| compound | space group | theory | remark | ΔE_f [eV/atom] |
|---|---|---|---|---|
| PbGaAlSe4 | P4/nbm | MS0 | - | -0.71 |
| Ag2CdSnSSe3 | Cm | r2SCAN+D3(BJ) | doubtful: it includes the strain energy of another functional's geometry | -0.41 |
| Po3SeS5 | P1 | rVV10 | - | -0.09 |
| TiSi2C3 | P3m1 | PBEsol | - | -0.14 |
| HfTiPtS6 | P3m1 | r2SCAN+rVV10+SOC | - | -1.32 |
| Ta2Nb3V | R-3m | TPSS | doubtful: it includes the strain energy of another functional's geometry | 0.12 |
| MgTi2Rh3 | P4/mmm | PET-OMat-S (machine-learned potential) | - | -0.76 |
| Hf2PdAu3 | P4mm | r2SCAN | - | -0.73 |
| ZrRuPdGa | I-4m2 | TM | - | -0.66 |
| CdPb3S4 | Pm-3m | HSE06 | - | -0.53 |
| V3Mo5 | P4/mmm | SG4 | - | -0.13 |
| WRh | P4/nmm | PBEsol | - | -0.06 |
| Ba3Lu2O7 | I4/mmm | MACE-MPA-0 (machine-learned potential) | - | -2.92 |
| Pb3HgSe2Te2 | R-3m | HSE06 | - | -0.38 |
| CaCu2SiSe2Te2 | C2 | HSE06 | - | -0.66 |
| Ti5HfCN5 | P3m1 | r2SCAN+D3(BJ)-ATM | - | -1.83 |
| TiVGe | Pmm2 | r2SCAN | - | -0.49 |
| NiPd5 | P-62m | HSE06 | - | -0.10 |
| CsKZnSiTe4 | I222 | N12 | - | -0.54 |
| ordered Sr1.5Ca0.5Rh3Zn | R3m | PBEsol | - | -0.33 |
| Pt4Cu | I4/m | MACE-MPA-0 (machine-learned potential) | - | -0.07 |
| TiWSi2O8 | Imm2 | r2SCAN | - | -2.66 |
| ordered Si0.75Ge0.25S1.5Se0.5 | P1 | PET-MAD-S 1.6+D3(BJ) (machine-learned potential) | - | -0.65 |
| ZrSn2 | Fddd | r2SCAN | - | -0.44 |
| ZnSb2 | Pna21 | AM05 | - | 0.01 |
| AgCu3In2 | P3m1 | r2SCAN-L | - | 0.20 |
| Pb2PtSeS2 | C2/c | PBEsol | - | -0.33 |
| Sr2Al3Ge | R-3m | HSE06 | doubtful: it includes the strain energy of another functional's geometry | -0.32 |
| VAl | R-3m | r2SCAN-L | - | -0.10 |
| Ga5AlN6 | Cmmm | r2SCAN+D3(BJ)-ATM | - | -0.43 |
| LaTaN2Te | P4mm | PBEsol | - | -1.27 |
| Au2CdSnS4 | I-42m | HSE06 | - | -0.25 |